Relaxed structures from a DFT study of these cases:
- an O vacancy with added 2 H near the interface of SiO2 on the polar faces of GaN
- an O vacancy near the interface of SiO2 on the polar faces of GaN

They can include metastable forms and reference structures, such as a clean host or a free molecule. Learned potentials proposed many of the starting structures, and made any amorphous part.

A periodic cell (Ga79H8N75O72Si33), relaxed in r2SCAN:
267
Lattice="11.4786 0 0 -0.4415 11.4701 0 0.483 -0.349 25.1699" pbc="T T T"
N 2.28 8.887 0.431
N 8.447 7.247 0.511
N 4.587 11.153 0.58
N 9.372 4.221 0.687
N 6.242 4.924 0.729
N 3.213 5.774 0.701
N 0.104 6.513 0.711
N 5.402 8.06 0.67
N 1.875 0.495 0.849
N 1.004 3.509 0.839
N 10.7 9.602 0.817
N 7.716 10.395 0.818
N 10.309 1.225 0.893
N 7.192 1.966 0.873
N 4.106 2.767 0.951
Ga 10.248 7.776 1.25
Ga 4.062 9.392 1.204
Ga 3.713 0.925 1.33
Ga 8.008 5.471 1.261
Ga 1.868 7.097 1.257
Ga 7.189 8.594 1.319
Ga 1.014 10.129 1.329
Ga 6.752 0.155 1.363
Ga 8.97 2.47 1.424
Ga 2.758 4.037 1.426
Ga 11.113 4.774 1.36
Ga 4.99 6.246 1.355
Ga 0.556 1.746 1.495
Ga 5.878 3.226 1.51
Ga 9.447 10.928 1.483
N 8.066 5.539 3.246
N 1.898 7.092 3.233
N 10.255 7.823 3.236
N 4.091 9.363 3.2
N 6.757 0.168 3.321
N 3.682 0.936 3.309
N 11.149 4.768 3.315
N 4.989 6.3 3.292
N 7.194 8.581 3.265
N 1.021 10.115 3.279
N 0.587 1.724 3.409
N 8.957 2.482 3.371
N 5.877 3.233 3.419
N 2.771 4.023 3.356
N 9.422 10.89 3.403
Ga 3.218 5.819 3.932
Ga 0.124 6.571 3.896
Ga 8.514 7.306 3.925
Ga 5.415 8.094 3.903
Ga 2.351 8.859 3.92
Ga 10.744 9.586 3.947
Ga 4.549 11.127 3.939
Ga 1.919 0.425 3.954
Ga 10.292 1.216 4.012
Ga 7.2 1.945 3.999
Ga 4.093 2.724 3.984
Ga 1.006 3.519 3.989
Ga 9.38 4.28 3.96
Ga 6.319 5.04 3.961
Ga 7.639 10.363 3.954
N 1.914 0.432 5.903
N 10.303 1.212 5.95
N 7.202 1.963 5.935
N 4.104 2.741 5.93
N 1.016 3.51 5.917
N 9.391 4.284 5.912
N 6.321 5.045 5.903
N 3.237 5.817 5.874
N 0.143 6.579 5.867
N 8.528 7.324 5.888
N 5.44 8.094 5.867
N 2.361 8.873 5.878
N 10.762 9.609 5.901
N 7.651 10.371 5.901
N 4.564 11.14 5.896
Ga 3.674 0.942 6.54
Ga 5.884 3.261 6.543
Ga 2.778 4.043 6.531
Ga 11.173 4.789 6.514
Ga 4.998 6.313 6.544
Ga 1.92 7.089 6.508
Ga 10.291 7.841 6.537
Ga 7.202 8.597 6.542
Ga 4.128 9.361 6.545
Ga 9.424 10.879 6.532
Ga 6.774 0.175 6.551
Ga 0.607 1.717 6.555
Ga 8.967 2.488 6.55
Ga 8.068 5.553 6.566
Ga 1.04 10.134 6.565
N 1.947 7.101 8.446
N 6.801 0.184 8.496
N 3.682 0.956 8.484
N 0.629 1.716 8.503
N 8.973 2.486 8.489
N 5.894 3.271 8.495
N 2.77 4.061 8.461
N 11.185 4.789 8.451
N 8.059 5.553 8.528
N 5.013 6.301 8.494
N 10.294 7.862 8.512
N 7.219 8.606 8.495
N 4.151 9.366 8.496
N 1.054 10.155 8.545
N 9.445 10.881 8.474
Ga 4.093 2.778 9.043
Ga 0.192 6.572 9.033
Ga 10.325 1.201 9.087
Ga 7.198 1.977 9.123
Ga 1.026 3.512 9.138
Ga 9.423 4.282 9.083
Ga 8.513 7.329 9.142
Ga 2.39 8.858 9.144
Ga 4.585 11.169 9.115
Ga 1.946 0.476 9.213
Ga 6.293 5.034 9.227
Ga 3.247 5.82 9.162
Ga 5.465 8.067 9.161
Ga 10.765 9.658 9.155
Ga 7.696 10.385 9.162
N 4.054 2.82 10.931
N 0.211 6.6 10.946
N 10.317 1.205 10.979
N 9.429 4.277 11.007
N 4.608 11.211 11.043
N 7.191 1.992 11.102
N 1.002 3.524 11.079
N 3.25 5.835 11.087
N 5.503 8.041 11.091
N 2.43 8.867 11.092
N 7.75 10.378 11.094
N 8.548 7.311 11.152
N 10.81 9.646 11.213
N 1.989 0.49 11.264
N 6.273 5.008 11.262
Ga 10.35 7.813 11.411
Ga 8.995 2.49 11.511
Ga 11.193 4.843 11.619
Ga 4.215 9.389 11.642
Ga 6.833 0.183 11.731
Ga 3.825 1.081 11.684
Ga 5.773 3.165 11.704
Ga 8.093 5.485 11.745
Ga 1.156 10.125 11.719
Ga 2.767 4.061 11.752
Ga 1.935 7.074 11.799
Ga 7.237 8.617 11.793
Ga 0.562 1.778 11.877
Ga 4.945 6.343 11.934
Ga 9.456 10.967 11.905
O 4.911 1.994 13.188
H 2.755 3.973 13.277
O 11.066 5.443 13.338
H 1.763 7.056 13.314
O 9.224 2.125 13.395
O 4.536 9.549 13.402
O 6.932 -0.101 13.511
O 8.399 5.186 13.499
O 7.093 8.781 13.612
Si 10.618 1.121 13.735
O 1.296 9.718 13.737
O 4.744 6.405 13.781
Si 6.001 9.91 14.035
H 9.122 2.849 14.055
H 0.397 9.714 14.1
Si 9.792 5.336 14.286
Si 4.94 2.363 14.787
O 6.109 3.513 14.88
O 3.114 8.047 15.15
Si 2.317 9.417 15.115
O 9.914 3.956 15.164
Si 3.942 6.635 15.156
O 10.806 1.495 15.327
O 3.487 2.896 15.262
O 9.741 6.627 15.286
O 3.135 10.781 15.288
O 2.813 5.465 15.352
O 5.697 10.076 15.633
O 0.947 3.531 15.726
O 5.33 1.149 15.778
Si 2.493 3.99 15.921
Si 10.935 2.997 15.993
O 7.45 5.636 16.016
Si 4.52 11.078 16.103
Si 6.809 4.141 16.204
O 1.183 9.352 16.238
Si 8.585 6.752 16.411
O 4.847 6.671 16.549
O 8.15 8.312 16.604
O 7.877 3.073 16.778
O 10.3 9.856 16.954
O 5.635 4.308 17.31
O 10.376 2.988 17.522
O 2.687 4.001 17.507
Si 8.816 9.481 17.517
Si 0.306 9.541 17.563
O 4.178 10.787 17.637
O 7.835 10.759 17.721
Si 5.304 5.804 17.866
O 9.169 6.312 17.859
Si 8.831 2.977 18.093
O 0.378 8.171 18.432
O 0.865 10.782 18.463
O 6.657 6.26 18.691
O 8.574 1.611 18.894
Si 2.735 4.797 18.895
O 4.091 5.697 18.93
O 9.166 8.995 19.024
Si 7.897 0.159 19.067
O 8.435 4.197 19.096
O 1.46 5.782 19.065
Si 8.197 5.808 19.061
Si 4.796 -0.181 19.158
O 6.325 0.289 19.301
O 3.887 1.143 19.356
Si 0.971 7.222 19.613
Si 1.097 -0.214 20.02
O 2.742 3.616 19.981
O 3.948 10.024 20.097
O 2.269 7.944 20.248
O 1.539 1.315 20.331
Si 2.997 2.071 20.349
Si 9.346 9.944 20.339
O 10.573 10.995 20.326
O 8.034 10.879 20.388
O 8.654 6.46 20.462
O 11.273 6.949 20.71
Si 2.782 9.306 20.965
O 1.524 10.325 21.007
Si 9.8 7.226 21.316
O 9.55 8.822 21.46
O 3.846 2.203 21.715
O 5.323 0.072 22.309
O 3.186 8.92 22.488
Si 4.795 1.499 22.807
O 9.657 6.702 22.86
O 5.727 8.986 23.37
O 6.019 2.266 23.549
O 4.909 4.5 23.486
O 11.071 4.578 23.526
O 2.319 5.09 23.538
O 1.062 7.678 23.529
O 9.766 2.24 23.606
O 8.351 4.413 23.612
O 6.972 6.592 23.649
O 1.121 1.224 23.719
O 7.781 -0.226 23.771
O 4.277 6.939 23.789
Si 2.237 8.723 23.805
O 8.337 8.662 23.794
Ga 5.591 10.727 23.75
O 9.908 10.683 23.788
Ga 0.741 5.913 23.923
Si 8.522 7.078 23.948
O 1.605 10.23 23.866
O 3.699 1.03 23.972
Si 9.782 3.781 24.033
Ga 6.591 4.03 23.953
Ga 10.855 0.919 24.093
Si 3.77 5.416 24.075
Si 5.731 7.593 24.07
Si 8.444 10.198 24.218
Si 2.295 0.301 24.265
H 7.653 1.588 25.017
H 1.491 3.107 24.985
H 11.134 9.371 24.97
H 4.671 2.447 25.106

A periodic cell (Ga79H8N75O72Si33), relaxed in r2SCAN:
267
Lattice="11.4786 0 0 -0.4415 11.4701 0 0.483 -0.349 25.1699" pbc="T T T"
N 2.284 8.883 0.426
N 8.452 7.244 0.501
N 4.59 11.151 0.578
N 9.377 4.218 0.681
N 6.247 4.921 0.726
N 3.218 5.77 0.698
N 0.11 6.509 0.71
N 5.406 8.056 0.666
N 1.881 0.493 0.844
N 1.009 3.504 0.836
N 10.704 9.6 0.812
N 7.72 10.391 0.812
N 10.313 1.222 0.889
N 7.197 1.962 0.869
N 4.111 2.763 0.949
Ga 10.252 7.772 1.248
Ga 4.066 9.388 1.203
Ga 3.718 0.923 1.333
Ga 8.014 5.469 1.259
Ga 1.873 7.093 1.258
Ga 7.193 8.589 1.316
Ga 1.019 10.126 1.326
Ga 6.757 0.152 1.363
Ga 8.975 2.467 1.423
Ga 2.763 4.033 1.426
Ga 11.118 4.77 1.359
Ga 4.995 6.242 1.353
Ga 0.561 1.742 1.494
Ga 5.883 3.223 1.508
Ga 9.45 10.924 1.48
N 8.071 5.533 3.242
N 1.903 7.085 3.231
N 10.26 7.816 3.231
N 4.095 9.357 3.197
N 6.762 0.162 3.318
N 3.687 0.93 3.308
N 11.154 4.761 3.312
N 4.993 6.293 3.29
N 7.198 8.574 3.26
N 1.026 10.108 3.275
N 0.591 1.718 3.406
N 8.961 2.476 3.368
N 5.882 3.227 3.416
N 2.776 4.016 3.354
N 9.426 10.883 3.399
Ga 3.223 5.812 3.933
Ga 0.128 6.563 3.896
Ga 8.518 7.299 3.925
Ga 5.42 8.087 3.902
Ga 2.356 8.851 3.92
Ga 10.748 9.579 3.945
Ga 4.555 11.12 3.939
Ga 1.924 0.418 3.954
Ga 10.297 1.21 4.01
Ga 7.205 1.939 3.999
Ga 4.099 2.718 3.986
Ga 1.011 3.513 3.99
Ga 9.385 4.273 3.959
Ga 6.325 5.033 3.961
Ga 7.643 10.356 3.953
N 1.92 0.423 5.9
N 10.308 1.202 5.945
N 7.207 1.954 5.932
N 4.111 2.732 5.93
N 1.021 3.501 5.916
N 9.396 4.274 5.909
N 6.326 5.035 5.902
N 3.242 5.807 5.874
N 0.147 6.568 5.864
N 8.532 7.313 5.886
N 5.444 8.083 5.864
N 2.366 8.862 5.875
N 10.766 9.598 5.898
N 7.655 10.362 5.899
N 4.57 11.13 5.894
Ga 3.68 0.933 6.54
Ga 5.892 3.25 6.55
Ga 2.784 4.032 6.533
Ga 11.176 4.778 6.517
Ga 5.003 6.302 6.546
Ga 1.923 7.077 6.509
Ga 10.296 7.829 6.536
Ga 7.206 8.586 6.54
Ga 4.133 9.351 6.544
Ga 9.428 10.87 6.53
Ga 6.779 0.168 6.554
Ga 0.612 1.707 6.554
Ga 8.972 2.478 6.552
Ga 8.073 5.541 6.568
Ga 1.045 10.124 6.561
N 1.948 7.085 8.446
N 6.807 0.176 8.498
N 3.69 0.944 8.482
N 0.635 1.704 8.498
N 8.981 2.472 8.484
N 5.905 3.257 8.5
N 2.776 4.047 8.462
N 11.187 4.773 8.453
N 8.064 5.537 8.528
N 5.017 6.287 8.495
N 10.298 7.845 8.51
N 7.22 8.591 8.492
N 4.156 9.354 8.493
N 1.06 10.142 8.539
N 9.448 10.868 8.471
Ga 4.103 2.766 9.046
Ga 0.193 6.553 9.04
Ga 10.33 1.192 9.091
Ga 7.217 1.967 9.142
Ga 1.03 3.498 9.139
Ga 9.425 4.26 9.098
Ga 8.515 7.314 9.14
Ga 2.394 8.843 9.138
Ga 10.769 9.644 9.144
Ga 4.592 11.157 9.116
Ga 1.952 0.464 9.204
Ga 6.299 5.022 9.232
Ga 3.25 5.806 9.162
Ga 5.468 8.054 9.16
Ga 7.697 10.371 9.156
N 4.064 2.808 10.934
N 10.334 1.185 10.976
N 9.428 4.259 11.011
N 0.207 6.576 10.956
N 4.615 11.194 11.046
N 7.207 1.979 11.114
N 1.008 3.508 11.08
N 3.249 5.82 11.088
N 8.547 7.298 11.147
N 5.5 8.027 11.091
N 2.431 8.848 11.084
N 7.744 10.357 11.088
N 10.816 9.625 11.199
N 2.005 0.473 11.253
N 6.276 4.998 11.269
Ga 10.347 7.795 11.402
Ga 9.009 2.481 11.618
Ga 11.185 4.813 11.631
Ga 4.212 9.374 11.641
Ga 6.842 0.174 11.734
Ga 3.837 1.067 11.677
Ga 5.789 3.151 11.709
Ga 1.159 10.112 11.696
Ga 2.771 4.044 11.753
Ga 8.101 5.466 11.753
Ga 1.932 7.057 11.797
Ga 7.235 8.598 11.792
Ga 0.584 1.756 11.864
Ga 4.943 6.329 11.933
Ga 9.453 10.938 11.867
O 4.924 1.995 13.195
H 2.759 3.954 13.279
H 1.758 7.052 13.313
O 9.309 2.212 13.416
O 11.082 5.37 13.363
O 4.504 9.515 13.411
O 6.906 -0.134 13.511
O 8.398 5.231 13.514
Si 10.516 1.153 13.622
O 7.068 8.75 13.612
O 1.3 9.72 13.719
O 4.702 6.407 13.78
Si 5.976 9.879 14.032
H 0.394 9.697 14.061
Si 9.79 5.34 14.295
Si 4.966 2.363 14.79
O 6.118 3.524 14.892
Si 2.307 9.431 15.102
Si 3.907 6.633 15.156
O 9.734 6.689 15.243
O 3.063 8.039 15.181
O 3.509 2.887 15.279
O 9.952 4.101 15.344
O 3.134 10.788 15.284
O 10.73 1.489 15.43
O 2.785 5.449 15.364
O 5.683 10.053 15.635
O 5.353 1.144 15.779
O 0.968 3.435 15.766
Si 2.509 3.969 15.934
O 7.453 5.671 16.017
H 10.689 0.741 16.051
Si 10.919 3.11 16.096
Si 4.523 11.078 16.097
Si 6.829 4.167 16.2
O 1.147 9.422 16.214
Si 8.597 6.791 16.384
O 4.823 6.678 16.541
O 8.185 8.364 16.596
O 7.89 3.107 16.812
O 10.291 10.008 16.965
O 5.652 4.332 17.311
O 2.688 3.997 17.521
Si 8.813 9.537 17.518
O 10.378 2.953 17.613
Si 0.303 9.598 17.558
O 4.173 10.802 17.635
O 7.829 10.813 17.73
O 9.168 6.347 17.842
Si 5.302 5.824 17.857
Si 8.803 3.011 18.147
O 0.355 8.21 18.397
O 0.869 10.825 18.471
O 6.649 6.305 18.677
O 8.536 1.648 18.948
Si 2.734 4.82 18.895
O 4.092 5.714 18.927
O 1.456 5.813 19.027
Si 8.189 5.862 19.049
O 9.187 9.044 19.013
Si 7.872 0.186 19.094
O 8.433 4.25 19.125
Si 4.772 -0.155 19.152
O 6.303 0.305 19.318
O 3.869 1.176 19.334
Si 0.955 7.251 19.577
Si 1.093 -0.178 20.035
O 2.732 3.652 19.997
O 3.917 10.058 20.095
O 2.248 7.978 20.21
O 1.542 1.346 20.347
Si 9.35 9.98 20.343
O 10.561 11.05 20.317
Si 3 2.103 20.351
O 8.637 6.527 20.444
O 8.021 10.888 20.398
O 11.26 6.97 20.674
Si 2.762 9.323 20.959
O 1.499 10.339 21.017
Si 9.8 7.257 21.306
O 9.574 8.856 21.455
O 3.869 2.217 21.704
O 5.323 0.073 22.311
O 3.177 8.91 22.469
Si 4.803 1.504 22.804
O 9.656 6.713 22.84
O 5.72 8.986 23.368
O 6.03 2.267 23.544
O 4.914 4.498 23.482
O 11.07 4.587 23.517
O 2.323 5.086 23.533
O 1.063 7.677 23.524
O 9.774 2.243 23.597
O 8.357 4.417 23.607
O 6.973 6.592 23.641
O 1.122 1.218 23.712
O 7.783 -0.229 23.764
O 4.277 6.937 23.784
Si 2.241 8.718 23.801
O 8.337 8.662 23.782
Ga 5.593 10.727 23.753
O 9.909 10.683 23.782
Ga 0.747 5.911 23.925
Si 8.524 7.078 23.939
O 1.621 10.23 23.86
O 3.698 1.043 23.963
Si 9.787 3.782 24.029
Ga 6.597 4.031 23.953
Ga 10.857 0.918 24.093
Si 3.773 5.413 24.073
Si 5.732 7.592 24.067
Si 8.446 10.196 24.214
Si 2.3 0.302 24.261
H 7.657 1.584 25.013
H 1.497 3.103 24.982
H 11.138 9.367 24.965
H 4.674 2.443 25.105

A periodic cell (Ga79H8N75O72Si33), relaxed in r2SCAN:
267
Lattice="11.4786 0 0 -0.4415 11.4701 0 0.483 -0.349 25.1699" pbc="T T T"
N 2.285 8.878 0.428
N 8.45 7.238 0.502
N 4.584 11.144 0.586
N 9.372 4.214 0.688
N 6.24 4.915 0.731
N 3.21 5.766 0.705
N 0.105 6.509 0.711
N 5.401 8.048 0.674
N 1.88 0.492 0.839
N 1.001 3.5 0.839
N 10.701 9.596 0.815
N 7.715 10.383 0.821
N 10.307 1.217 0.896
N 7.191 1.956 0.876
N 4.102 2.755 0.95
Ga 4.06 9.381 1.211
Ga 3.712 0.916 1.341
Ga 8.006 5.466 1.26
Ga 1.868 7.092 1.263
Ga 10.246 7.77 1.252
Ga 7.189 8.581 1.321
Ga 1.017 10.123 1.322
Ga 6.751 0.144 1.369
Ga 8.969 2.462 1.426
Ga 2.756 4.028 1.428
Ga 11.113 4.77 1.359
Ga 4.987 6.236 1.36
Ga 0.557 1.736 1.496
Ga 5.873 3.216 1.508
Ga 9.445 10.918 1.486
N 8.057 5.534 3.244
N 1.89 7.084 3.239
N 10.248 7.815 3.238
N 4.082 9.352 3.208
N 6.749 0.154 3.325
N 3.675 0.923 3.316
N 11.144 4.763 3.312
N 4.98 6.291 3.297
N 7.186 8.571 3.269
N 1.015 10.103 3.276
N 0.583 1.711 3.412
N 8.949 2.473 3.374
N 5.866 3.222 3.417
N 2.765 4.013 3.356
N 9.415 10.878 3.406
Ga 3.207 5.809 3.938
Ga 0.116 6.564 3.906
Ga 8.507 7.299 3.933
Ga 5.407 8.084 3.912
Ga 2.34 8.85 3.933
Ga 4.542 11.114 3.949
Ga 1.913 0.407 3.962
Ga 10.286 1.204 4.013
Ga 7.188 1.933 3.996
Ga 4.083 2.711 3.989
Ga 0.999 3.512 3.986
Ga 9.373 4.276 3.952
Ga 6.311 5.029 3.96
Ga 10.738 9.576 3.954
Ga 7.632 10.352 3.962
N 1.904 0.404 5.911
N 7.18 1.948 5.929
N 4.085 2.723 5.935
N 1.004 3.503 5.911
N 9.38 4.283 5.899
N 6.306 5.031 5.9
N 3.22 5.806 5.88
N 0.128 6.572 5.878
N 8.517 7.317 5.896
N 5.425 8.084 5.878
N 2.343 8.864 5.893
N 10.749 9.597 5.909
N 7.64 10.363 5.912
N 4.552 11.124 5.906
N 10.292 1.2 5.953
Ga 0.61 1.707 6.536
Ga 8.945 2.489 6.517
Ga 5.865 3.248 6.543
Ga 2.764 4.03 6.536
Ga 11.16 4.779 6.518
Ga 4.983 6.298 6.545
Ga 1.906 7.08 6.527
Ga 9.415 10.862 6.543
Ga 6.758 0.162 6.564
Ga 3.66 0.922 6.555
Ga 8.052 5.543 6.562
Ga 10.279 7.836 6.561
Ga 7.188 8.588 6.552
Ga 4.108 9.348 6.562
Ga 1.016 10.113 6.603
N 8.942 2.498 8.444
N 6.779 0.172 8.514
N 3.662 0.925 8.5
N 0.639 1.705 8.476
N 5.868 3.255 8.491
N 2.752 4.041 8.465
N 11.169 4.773 8.455
N 8.035 5.54 8.521
N 4.99 6.279 8.492
N 1.928 7.09 8.465
N 10.276 7.861 8.539
N 7.203 8.6 8.507
N 4.126 9.349 8.515
N 9.435 10.884 8.494
N 1.012 10.122 8.592
Ga 10.315 1.242 8.97
Ga 4.07 2.753 9.048
Ga 0.171 6.559 9.049
Ga 7.187 1.976 9.115
Ga 1.011 3.491 9.14
Ga 9.399 4.273 9.082
Ga 8.498 7.31 9.142
Ga 5.443 8.045 9.148
Ga 4.564 11.144 9.144
Ga 1.921 0.437 9.236
Ga 6.272 5.014 9.225
Ga 3.223 5.8 9.167
Ga 2.368 8.842 9.203
Ga 7.688 10.384 9.175
Ga 10.719 9.655 9.265
N 10.32 1.318 10.866
N 4.024 2.784 10.937
H 10.028 0.36 11.04
N 9.401 4.264 10.997
N 0.192 6.551 10.959
N 7.174 1.994 11.078
N 0.971 3.461 11.091
N 3.216 5.79 11.091
N 8.518 7.276 11.144
N 5.471 7.977 11.08
N 2.426 8.842 11.145
N 7.697 10.36 11.104
N 4.578 11.181 11.094
N 1.959 0.428 11.265
N 6.25 4.972 11.258
N 10.71 9.602 11.367
Ga 10.335 7.754 11.451
Ga 8.948 2.511 11.601
Ga 11.167 4.792 11.619
Ga 6.808 0.204 11.698
Ga 3.775 1.05 11.689
Ga 5.745 3.137 11.709
Ga 8.069 5.457 11.744
Ga 7.18 8.568 11.713
Ga 4.222 9.353 11.707
Ga 0.564 1.688 11.842
Ga 2.732 4.021 11.758
Ga 1.913 7.046 11.825
Ga 4.91 6.281 11.921
Ga 1.104 10.061 11.91
Ga 9.085 10.434 12.596
O 4.922 2.001 13.192
H 2.714 3.916 13.283
H 1.726 6.968 13.333
O 5.055 9.383 13.33
O 9.294 2.195 13.377
O 11.075 5.333 13.351
O 7.104 0.067 13.496
O 8.389 5.245 13.506
O 7.679 9.149 13.519
Si 10.471 1.128 13.618
O 1.376 9.785 13.694
O 4.741 6.373 13.766
Si 6.33 10.05 14.038
Si 9.787 5.323 14.284
Si 4.98 2.38 14.788
O 6.131 3.546 14.868
O 3.094 8.075 15.03
Si 2.299 9.483 14.969
Si 3.9 6.67 15.112
O 3.354 10.719 15.094
O 9.768 6.66 15.244
O 3.525 2.905 15.282
O 9.934 4.058 15.305
O 2.788 5.47 15.338
O 10.714 1.463 15.396
O 5.942 10.176 15.615
O 0.969 3.426 15.729
O 5.392 1.166 15.769
Si 2.509 3.991 15.91
H 10.845 0.702 15.993
O 7.471 5.7 16.008
Si 4.63 11.065 16.025
Si 10.922 3.101 16.072
Si 6.831 4.198 16.179
O 1.377 9.528 16.293
Si 8.64 6.795 16.389
O 4.819 6.725 16.505
O 8.266 8.379 16.588
O 7.883 3.135 16.802
O 10.398 9.999 16.906
O 5.64 4.37 17.27
O 2.655 4.029 17.498
Si 0.408 9.613 17.537
Si 8.928 9.555 17.495
O 4.217 10.763 17.549
O 10.378 2.954 17.587
O 7.945 10.835 17.695
Si 5.298 5.866 17.817
O 9.189 6.347 17.849
Si 8.802 3.025 18.131
O 0.418 8.205 18.355
O 0.876 10.836 18.512
O 6.654 6.325 18.644
O 8.53 1.665 18.931
Si 2.747 4.834 18.88
O 4.09 5.751 18.886
Si 7.912 0.181 19.05
Si 8.185 5.872 19.04
O 9.303 9.085 18.997
Si 4.797 -0.192 19.074
O 8.434 4.26 19.117
O 1.461 5.804 19.066
O 6.335 0.249 19.239
O 3.905 1.148 19.279
Si 0.965 7.261 19.569
O 2.812 3.646 19.957
O 3.934 10.04 20.043
Si 1.124 -0.159 20.066
O 2.247 7.988 20.226
O 1.591 1.366 20.343
Si 3.062 2.093 20.307
Si 9.393 10.006 20.346
O 8.621 6.546 20.435
O 8.052 10.897 20.364
O 10.598 11.081 20.396
O 11.246 7.003 20.647
Si 2.79 9.331 20.951
O 1.55 10.37 21.042
Si 9.79 7.273 21.294
O 9.553 8.869 21.457
O 3.937 2.204 21.655
O 5.329 0.051 22.318
O 3.201 8.913 22.465
Si 4.821 1.492 22.793
O 9.65 6.716 22.827
O 5.724 8.976 23.38
O 6.043 2.255 23.543
O 4.907 4.482 23.496
O 11.065 4.591 23.527
O 2.319 5.077 23.54
O 1.078 7.673 23.515
O 9.771 2.241 23.604
O 8.355 4.418 23.615
O 6.97 6.584 23.646
O 1.115 1.211 23.714
O 7.781 -0.235 23.776
O 4.276 6.927 23.788
Si 2.256 8.716 23.791
O 8.335 8.655 23.79
Ga 5.592 10.716 23.765
O 9.907 10.675 23.793
O 3.689 1.059 23.938
Ga 0.748 5.913 23.925
Si 8.523 7.069 23.936
O 1.634 10.227 23.859
Si 9.785 3.781 24.035
Ga 6.595 4.022 23.955
Ga 10.852 0.912 24.097
Si 3.769 5.404 24.08
Si 5.73 7.582 24.075
Si 8.444 10.188 24.221
Si 2.303 0.303 24.253
H 7.65 1.575 25.02
H 1.49 3.098 24.986
H 11.131 9.364 24.968
H 4.658 2.431 25.105
